Cu(100) (clean surface), surface Cu atom (bonded to 8 Cu, and to C of the adsorbate; 0.1 Å above the adsorbate-free surface's top heavy atom) beside intact adsorbed hexafluoroacetylacetone (enol), adsorbed at a surface density of 0.99 × 10¹⁴ per cm² by PBEsol ΔSCF on r²SCAN+rVV10 geometries (remark: its lab check passed, but had no case like this) → Cu 2p3/2 binding energy (referenced to the Fermi level, calibrated to one measured line) 932.78 eV, Cu 2p3/2 core-level shift with respect to the substrate line -0.03 eV